Computed values

Task: estimate the PBEsol on r²SCAN geometries result for an extra La atom in amorphous SiO2 of ordinary density, built by bond switching (charge 0, mean over cells' lowest sites) (remark: not checked against measurements; the glass is a bond-switching model).
Answer: solution energy with bulk lanthanum as the reference state 0.62 eV and solution energy referenced to the isolated La atom -4.12 eV

Q: What does transition-state theory on r²SCAN+rVV10 give for the reaction B-O-H* + SiCl4 → B-O-SiCl3* + HCl (next cycle's ligand exchange; following O-H* + BCl3 → O-BCl2* + HCl and then O-BCl2* + H2O → O-BCl(OH)* + HCl and then O-BCl(OH)* + H2O → O-B(OH)2* + HCl; the grafted B is bonded to one O of the surface) on α-cristobalite SiO2(101) with 4.9 single silanols per nm² (1.63 nm² cell) (remark: this method missed its lab check on barriers)?
A: The log10 k for the surface reaction of the adsorbed reactant (k in s⁻¹, 300 °C) is 2.5 and the log10 k for the surface reaction of the adsorbed reactant (k in s⁻¹, 400 °C) is 3.8.

Task: estimate the optB88-vdW//rev-vdW-DF2 result for the reaction Ru(CH2CHCH2)2(cod)* → Ru(CH2CHCH2)(cod)* + CH2CHCH2* on Ru(0001) precovered with 7.5 O per nm² (1.59 nm² cell, cod: 1,5-cyclooctadiene) (remark: the same calculation in rev-vdW-DF2 missed its lab check on clean surfaces' barriers; the saddle is mainly another motion than the bond's breaking).
Answer: intrinsic activation energy of the surface step, from the adsorbed reactant 1.14 eV

Q: What does RPBE//r²SCAN+rVV10 give for the reaction Ge-H* + GaMe3 → Ge-GaMe2* + CH4 (ligand exchange on a hydrogen-ended surface) on Ge(100)-2×1 with both atoms of every dimer capped by a single H (lateral cell area of 1.28 nm²) (remark: not checked against measurements)?
A: The adsorption energy prior to reaction, negative for binding is 0.37 eV, the energy of reaction between isolated reactants and isolated products is -0.72 eV, the energy of the adsorbed products relative to the separated reactants, before desorption is -0.65 eV and the energy of desorption of the gaseous product is -0.08 eV.

Task: estimate the GGA-PBEsol result for B diffusion along the coincidence interface of Cu(111) with Ru(0001) (matched at 13:12 surface cells, rotated by 16.1°, Ru strained by -2.7% and -2.7%) (remark: the same calculation in r2SCAN missed its lab check; an idealized interface).
Answer: energy of the segregated solute minus that at its most stable site in bulk Cu -1.62 eV

Task: estimate the r²SCAN result for interstitial Cl in amorphous In-Zn oxide (In:Zn = 2:1) (mean over sites, Fermi level at the conduction band minimum, against ½Cl2) (remark: a learned potential made the glass; not checked against measurements).
Answer: formation energy of the defect in the -1 charge state -0.69 eV

Q: What does optB86b-vdW on r²SCAN geometries give for magnesium incorporated on the tantalum sublattice in TaN (tantalum mononitride) (P-62m, hexagonal) (lowest-energy inequivalent site) (remark: not checked against measurements; may not be converged with the cell's size)?
A: The heat of solution of magnesium (references: bulk Mg and bulk Ta) is 0.51 eV.

Q: What does HISS give for technetium incorporated on the silicon sublattice in beta-trisilicon tetranitride (P63/m, hexagonal) (M_tot = 2 μ_B at q = -5, M_tot = 1 μ_B at q = -6) (remark: an unsure charge correction; such values missed their lab check)?
A: The vertical absorption energy for exciting an electron from the defect at charge -6 to the conduction band is 1.09 eV and the vertical emission energy for radiative capture of a hole by the defect in charge state -6 is 5.53 eV.

Task: estimate the HSE06 result for Cl on O's site next to Ta on Zr's site in monoclinic ZrO2 (P21/c) (charge -1, spin 1/2, on the O site with 3 Zr at a mean 2.09 Å, about C1 symmetry, nucleus: O with 3 Zr at 2.04 to 2.15 Å, 3.44 Å from the atom with the most spin) (remark: this charge is never the stable one; the sign means little, as η is near 1).
Answer: CQ(¹⁷O) -0.61 MHz and EFG asymmetry parameter η 0.98

Task: estimate the RPBE result for N grain-boundary diffusion in bcc Mo, Σ9 (221)/[1-10] symmetric tilt boundary (remark: the same calculation in r2SCAN missed its lab check).
Answer: interstitial N Em ∥ [1-10] 1.29 eV and interstitial N Em ∥ [11-4] 2.03 eV

Q: What does rev-vdW-DF2 give for rhenium cluster (n = 2) on a bare GaAs(110) substrate (no chemical reaction with the support) (remark: the same calculation in r2SCAN+rVV10 missed its lab check; may include a change of the surface itself; an atom lies within the surface; rests on an intact structure that is metastable against reacting with the surface; the flat form isn't level)?
A: The heaped or upright minus flat-lying energy difference is 0.52 eV.

Q: What does r²SCAN-D4/SMD//B3LYP-D4 give for the cleavage of the Si–Ge bond by aqueous F⁻ in the Si(GeH3)(OH)2-GeH3 cluster model of SiGe (no additional explicit waters, 1 M etchant, associative pathway) (remark: this method missed its lab check; the change with temperature is unreliable; with so few waters the barrier may be far off; ωB97M-V's barriers for Ge and SiGe are far above those from measured etch rates)?
A: The log10 of the reaction rate per bond in 1/s from the Eyring equation at 80 °C with 1 M etchant is 9.2.

Task: estimate the r²SCAN result for Mn on C's site in C (Fd-3m) (net spin 2 μB at charge +1 and 1 μB at charge 0) (remark: this method missed its lab check).
Answer: (+/0) thermodynamic transition level above the valence band edge 1.04 eV and donor ionization energy (+/0) 3.32 eV

Q: What does r²SCAN give for Li on In's site in bixbyite In2O3 (Ia-3) (charge 0, C2 symmetry, local vibrational mode: the highest of 3, mainly a stretch of O-O) (remark: its lab check passed, but had no case like this)?
A: The harmonic vibrational wavenumber is 809 cm⁻¹, the harmonic frequency calculated in the 80-atom host supercell with one k-point is 807 cm⁻¹, the ¹⁸O-labelled mode wavenumber in the harmonic approximation (label replacing the ¹⁶O of the defect) is 786 cm⁻¹ and the harmonic vibrational frequency with one ¹⁶O atom 1.51 Å from the defect's O replaced by ¹⁸O is 786 cm⁻¹.

Task: estimate the HSE06 result for beryllium incorporated on the silicon sublattice adjacent to germanium incorporated on the silicon sublattice in 4H-carborundum (4H polytype, charge -1, spin 1/2, on the hexagonal site of Si and the hexagonal site of Si, about C1 symmetry, nucleus: Be with 3 C at 1.83 to 1.84 Å, part of the defect, 2.23 Å from the atom with the most spin).
Answer: integrated p spin density inside the atomic PAW sphere 0.021 electrons

Task: estimate the HISS result for N on O's site in HfZrO4 (Pc) (on the O site with 1 Hf + 2 Zr neighbours at a mean 2.11 Å, net spin 0 μB at charge +3 and 1 μB at charge +2, in a metastable form at charge +2) (remark: it has rearranged away from the named sites; a lower electronic state was found; the host also self-traps holes; such values missed their lab check).
Answer: vertical photoionization energy for hole emission from charge state +3 6.08 eV

Q: What does r²SCAN give for GaSb (F-43m) with C on 6.25% of the Sb sites (1.1×10²¹ cm⁻³) (periodic array of neutral dopants, at the undoped r2SCAN+rVV10 lattice, no spin-orbit coupling) (remark: the same calculation in HSE06 missed its lab check)?
A: The shift of the absorption edge to higher energy is 0.198 eV, the optical (conductivity) effective mass of holes is 0.369 m0 and the unscreened plasma frequency is 2.03 eV.

Q: What does HSE06 give for titanium incorporated on the hafnium sublattice adjacent to the nitrogen interstitial in monoclinic hafnium dioxide (P21/c, monoclinic) (N↑ − N↓ equivalent to 0 μB at q = -1 and 1 μB at q = -2, higher-lying local minimum at q = -2) (remark: one charge is never the lowest (negative U))?
A: The ΔQ (-1/-2) is 4.71 amu^½ Å and the maximum atomic displacement between charge states -1 and -2 is 0.62 Å.

Q: What does r²SCAN give for the tungsten interstitial in ordered Mg0.25Zn0.75Se (P-43m, cubic) (ordered alloy) (remark: this charge state isn't settled)?
A: The tungsten Bader net charge at a total defect charge of 0 is 0.53 e and the tungsten Bader net charge at a total defect charge of -1 is 0.47 e.

Task: estimate the r²SCAN result for AlMo3 (Pm-3n, cubic) (Cr3Si prototype, fully relaxed shear in the (011)[100] slip system) (remark: not checked against measurements).
Answer: engineering shear strain at peak shear stress 31.5 %

Task: estimate the optB88-vdW//rev-vdW-DF2 result for the loss of one H atom from adsorbed CH2CHO to the Pt(111) surface, leaving CH2CO* and H* (remark: not checked against measurements).
Answer: ΔE of reaction with adsorbates at infinite separation -0.58 eV

Task: estimate the r²SCAN result for indium incorporated on the gallium sublattice adjacent to the hydrogen interstitial in β-gallia (net charge +1, at the Ga lattice position having 6 O atoms 1.94 to 2.07 Å away).
Answer: Bader charge on a single O atom at 3.6 Å from the defect centre -1.31 e, Bader charge on a single O atom at 3.7 Å from the defect centre -1.29 e and Bader charge on a single Ga atom at 3.7 Å from the defect centre 2.00 e

Task: estimate the r²SCAN result for a Ga atom (neighbours O at 1.83, 1.88 and 1.89 Å; H at 1.64 Å; nearest metal In at 3.08 Å; 1.64 Å from the defect) at an O vacancy holding two H (charge +2; as one H on metal and a hydroxyl; the missing O was bonded to 2 In and 2 Ga; nearest metals Ga at 1.7 Å, In at 2.3 Å, In at 2.4 Å, Ga at 2.6 Å and In at 3.5 Å) in a-InGaZnO (In:Ga:Zn = 3:2:1) (remark: such values missed their lab check; a learned potential made the glass).
Answer: quadrupole interaction constant C_Q of the ⁷¹Ga nucleus -17.9 MHz and EFG asymmetry parameter η 0.60

Task: estimate the ωB97M-V//ωB97X-D3(BJ) result for the reaction of GaF3 with PH3 to form Ga(PH2)F2 and HF in the gas phase.
Answer: Eckart tunnelling correction κ for the highest-energy TS at 100 °C 2.3, Eckart tunnelling correction κ for the highest-energy TS at 200 °C 1.7, Eckart tunnelling correction κ for the highest-energy TS at 300 °C 1.4 and Eckart tunnelling correction κ for the highest-energy TS at 400 °C 1.3